Formula, Case, Method, Remark, Result
"dried amorphous SiO2, with strained, exposed Si and 1.4 free OH per nm²", "Si atom (in Cl3Si; bonded to 3 Cl, and to O of the surface) of reacted SiHCl3 (split into Cl3Si (on O) and H (on Si)), coverage 0.69 per nm²", r2SCAN ΔSCF on r2SCAN+rVV10 geometries, "its lab check passed, but had no case like this; one small patch, and a learned potential made the glass; the surface is metastable, as it has a lower form; other products may be lower", "core-level Si 2p3/2 binding energy (from the vacuum level of the adsorbate-free surface, calibrated to one measured line) 109.32 eV; core-level Si 2p3/2 binding-energy shift (relative to the substrate's own line) 0.51 eV; initial-state part of the Si 2p3/2 shift (relative to the substrate's own line) 0.72 eV; final-state (screening) part of the Si 2p3/2 shift (relative to the substrate's own line) -0.21 eV"
p(2×2) asymmetric-dimer reconstruction of clean Si(100), "surface Si atom (bonded to H and 3 Si; 0.3 Å below the adsorbate-free surface's top heavy atom) beside reacted SiH3(NiPr2) (split into C6H16NSi (on Si) and H (on Si)), coverage 0.85 per nm²", HSE06 ΔSCF on r2SCAN+rVV10 geometries, "its lab check passed, but had no case like this; other products may be lower", "core-level Si 2p3/2 binding energy (from the vacuum level of the adsorbate-free surface, calibrated to one measured line) 104.27 eV; core-level Si 2p3/2 binding-energy shift (relative to the substrate's own line) -0.02 eV"
bare β-Si3N4 (0001) surface, "surface Si atom (bonded to 3 N, and to C of the adsorbate; 0.2 Å below the adsorbate-free surface's top heavy atom; one of 2 alike) beside reacted ZnEt2 (split into C2H5Zn (on N and Si) and C2H5 (on Si)), coverage 0.67 per nm²", r2SCAN ΔSCF on r2SCAN+rVV10 geometries, "its lab check passed, but had no case like this; the surface is metastable, as it has a lower form; other products may be lower", "core-level Si 2p3/2 binding energy (from the vacuum level of the adsorbate-free surface, calibrated to one measured line) 106.08 eV; core-level Si 2p3/2 binding-energy shift (relative to the substrate's own line) -0.73 eV; initial-state part of the Si 2p3/2 shift (relative to the substrate's own line) -0.70 eV; final-state (screening) part of the Si 2p3/2 shift (relative to the substrate's own line) -0.03 eV"
O(2×2)/Ru(0001) surface with hcp-site O at 1/4 ML coverage, "Si atom (in HISi; bonded to H and I, and to O and Ru of the surface) of reacted SiH2I2 (split into HISi (on O and Ru), H (on Ru) and I (on Ru)), coverage 0.99 per nm²", PBEsol ΔSCF on r2SCAN+rVV10 geometries, "its lab check passed, but had no case like this; other products may be lower", "core-level Si 2p3/2 binding energy (from the Fermi level, calibrated to one measured line) 100.09 eV"
clean Si-Co-Si trilayer-terminated CoSi2(111), "surface Si atom (bonded to 3 Co and 3 Si, and to O of the adsorbate; 0.1 Å above the adsorbate-free surface's top heavy atom) beside intact adsorbed acetone, coverage 0.91 per nm²", PBEsol ΔSCF on r2SCAN+rVV10 geometries, "its lab check passed, but had no case like this; a bond of the surface opens", "core-level Si 2p3/2 binding energy (from the Fermi level, calibrated to one measured line) 99.61 eV; core-level Si 2p3/2 binding-energy shift (relative to the substrate's own line) 0.04 eV"
surface-hydroxylated m-HfO2(-111) (2.3 OH_t and 2.3 OH_br per nm²), "Si atom (in C3H9Si; bonded to 3 C, and to O of the surface) of reacted SiMe3Cl (split into C3H9Si (on O) and Cl (on Hf)), coverage 0.76 per nm²", PBEsol ΔSCF on r2SCAN+rVV10 geometries, "its lab check passed, but had no case like this; other products may be lower", "core-level Si 2p3/2 binding energy (from the vacuum level of the adsorbate-free surface, calibrated to one measured line) 106.20 eV"
clean NiSi(010) slab (Miller indices referred to the Pnma cell with b shortest), "Si atom (bonded to 4 Cl, and to Si of the surface) of intact adsorbed SiCl4, coverage 0.89 per nm²", PBEsol ΔSCF on r2SCAN+rVV10 geometries, "its lab check passed, but had no case like this; the thin slab distorts; the surface is metastable, as it has a lower form; at best metastable, as a reacted form is lower", "core-level Si 2p3/2 binding energy (from the Fermi level, calibrated to one measured line) 101.85 eV; core-level Si 2p3/2 binding-energy shift (relative to the substrate's own line) 2.09 eV"
"TiSi2(001) (Strukturbericht C54, clean surface)", "surface Si atom (bonded to 2 Si and 4 Ti, and to Si of the adsorbate; 0.1 Å below the adsorbate-free surface's top heavy atom; one of 2 alike) beside intact adsorbed SiH2Cl2, coverage 0.64 per nm²", RPBE ΔSCF on r2SCAN+rVV10 geometries, "its lab check passed, but had no case like this; the thin slab distorts; the surface is metastable, as it has a lower form; at best metastable, as a reacted form is lower", "core-level Si 2p3/2 binding energy (from the Fermi level, calibrated to one measured line) 99.07 eV; core-level Si 2p3/2 binding-energy shift (relative to the substrate's own line) -0.01 eV"
bare Si0.5Ge0.5(100) in the p(2×2) buckled-dimer reconstruction, "surface Si atom (bonded to 2 Si, and to O of the adsorbate; 0.6 Å below the adsorbate-free surface's top heavy atom) beside reacted MoO2Cl2 (split into ClMoO2 (on Ge and Si) and Cl (on Si)), coverage 0.82 per nm²", HSE06 ΔSCF on r2SCAN+rVV10 geometries, "its lab check passed, but had no case like this; one random arrangement of the alloy; other products may be lower", "core-level Si 2p3/2 binding energy (from the vacuum level of the adsorbate-free surface, calibrated to one measured line) 105.35 eV; core-level Si 2p3/2 binding-energy shift (relative to the substrate's own line) 1.12 eV"